Simulation summary

We ran r²SCAN on Mn4CoNiPt2 in P4/mmm and found that its net moment is 2.37 μB/atom.

When AcPdGe3 in I4mm is calculated with r²SCAN, the net moment is 0.00 μB/atom.

When MoRuB4 in Pmmn is calculated with r²SCAN, the net moment is 0.00 μB/atom.

We ran r²SCAN on RbPbBr3 in R-3 and found that its net moment is 0.00 μB/atom.

When trigonal Sr2VH6 in P-3m1, no. 164 is calculated with GGA-PBE, the net moment is 0.00 μB/atom.

We ran r²SCAN on rhombohedral LiOsMoO6 in R3, no. 146 and found that its net moment is 0.00 μB/atom.

When cubic Co2Zn3 in P4_132, no. 213 is calculated with r²SCAN, the net moment is 0.63 μB/atom.

When buetschliite (K2Ca(CO3)2) is calculated with r²SCAN, the net moment is 0.00 μB/atom.

When monoclinic Cs2NaLi2I5 in C2/m, no. 12 is calculated with r²SCAN+rVV10, the net moment is 0.00 μB/atom.

When orthorhombic Au2AgIn in Pmmn, no. 59 is calculated with r²SCAN, the net moment is 0.00 μB/atom.

We ran r²SCAN on hexagonal RbTaTe3 in P6_3/mmc, no. 194 and found that its net moment is 0.00 μB/atom.

We ran r²SCAN on cubic Li3AlN2 in Pn-3m, no. 224 and found that its net moment is 0.00 μB/atom.

When rhombohedral K2Cu3P2 in R-3m, no. 166 is calculated with HSE, the net moment is 0.00 μB/atom.

We ran r²SCAN+rVV10 on trigonal Hf2NF2 in P-3m1, no. 164 and found that its net moment is 0.00 μB/atom.

We ran r²SCAN+rVV10 on NaCo2InS4 in P-3m1 and found that its net moment is 0.00 μB/atom.

When tetragonal SiO2 in I-42d, no. 122 is calculated with r²SCAN, the net moment is 0.00 μB/atom.

When BN in Fmm2 is calculated with r²SCAN, the net moment is 0.00 μB/atom.

We ran GGA-PBE on tetragonal Ta3Ru5B2 in P4/mbm, no. 127 and found that its net moment is 0.00 μB/atom.

When orthorhombic LuZr2Ga3 in Cmcm, no. 63 is calculated with r²SCAN, the net moment is 0.00 μB/atom.

When cubic Ti2MnCu in Fm-3m, no. 225 is calculated with r²SCAN, the net moment is 0.00 μB/atom.

We ran r²SCAN+U on orthorhombic MnPd2F6 in Pbca, no. 61 and found that its net moment is 0.00 μB/atom.

We ran r²SCAN on monoclinic K2Ca2Ir2O9 in C2, no. 5 and found that its net moment is 0.00 μB/atom.

We ran r²SCAN on β-BaZrF6 and found that its net moment is 0.00 μB/atom.

We ran r²SCAN on tetragonal Y3Sc9Ge4 in P4mm, no. 99 and found that its net moment is 0.00 μB/atom.